DFT results

Q: What does RPBE on rescaled r²SCAN geometries give for an isolated [110] wire in vacuum, 0.77 nm in diameter, of Os₂Al₃ (space group I4/mmm, No. 139) (wire stoichiometry Al₉Os₆, 15 atoms in the 1D unit cell)?
A: The largest atomic magnetic moment is 0.26 μB, the lowest atomic magnetic moment (negative if opposed to the largest) is 0.00 μB and the net sum of the atomic magnetic moments (per 15-atom cell) is 1.08 μB.

Q: What does r2SCAN give for brittle cleavage along a (0001) sheet of Ga solutes occupying Ru lattice sites in Ru (space group P6₃/mmc, No. 194) (Ga areal density 3.95 nm⁻², i.e. 1 per 4 in-plane primitive cells, uncharged cell, interlayer spacing 2.13 Å at the cut) (remark: r2SCAN probably overstates the clean faces' magnetism)?
A: The largest atomic magnetic moment (at a rigid opening of 0.45 Å) is 0.48 μB, the largest atomic magnetic moment (at a rigid opening of 0.54 Å) is 0.51 μB, the largest atomic magnetic moment (at a rigid opening of 0.65 Å) is 0.54 μB, the largest atomic magnetic moment (at a rigid opening of 0.9 Å) is 0.57 μB, the largest atomic magnetic moment (at a rigid opening of 1.4 Å) is 0.63 μB and the largest atomic magnetic moment (at a rigid opening of 2.2 Å) is 0.69 μB.

Task: estimate the r2SCAN result for decohesion between adjacent (100) planes in HfSi₂ (space group Cmcm, No. 63) (C49 phase with c < a < b, cleaved so that one atomic plane's atoms go partly to each side, leaving 1 Hf and 1 Si per cell on top of one surface and 1 Hf and 3 Si per cell on the other) (remark: r2SCAN probably overstates the clean faces' magnetism; this cut was chosen for its relaxed work, and a flat one may break fewer bonds).
Answer: largest atomic magnetic moment (at a rigid opening of 1.9 Å) 0.13 μB, largest atomic magnetic moment (at a rigid opening of 2.6 Å) 0.25 μB, largest atomic magnetic moment (at a rigid opening of 3.6 Å) 0.24 μB and largest atomic magnetic moment (rigidly separated, far apart) 0.31 μB

Q: What does r2SCAN give for brittle cleavage along a (100) sheet of Mo solutes occupying Cu lattice sites in Cu (space group Fm3̄m, No. 225) (Mo areal density 3.92 nm⁻², i.e. 1 per 4 in-plane primitive cells, uncharged cell, interlayer spacing 1.79 Å at the cut)?
A: The largest atomic magnetic moment (at a rigid opening of 0.45 Å) is 1.03 μB, the largest atomic magnetic moment (at a rigid opening of 0.59 Å) is 1.17 μB, the largest atomic magnetic moment (at a rigid opening of 0.65 Å) is 1.23 μB, the largest atomic magnetic moment (at a rigid opening of 0.9 Å) is 1.46 μB, the largest atomic magnetic moment (at a rigid opening of 1.4 Å) is 1.78 μB and the largest atomic magnetic moment (at a rigid opening of 2.2 Å) is 1.93 μB.